Mg5Al6O14 [P-1] was studied in r2SCAN, where its bulk modulus B0 equals 185 GPa.